Computed values

CuPt-ordered Ga2AsSb (space group R3m), (11-20) surface, 6.3 Å film
functional: LDA
remark: doubtful
DOS within ~0.2 eV of EF: 0.074 states/eV per atom

Mg3P2 (space group P-3m1)
functional: HSE06@PBE
theoretical max. energy gap near EF: 1.917 eV
theoretical E_LUMO − E_HOMO: 1.917 eV
experiment: Mg3P2 (Ia-3): band gap = 1.6 eV (approximate value)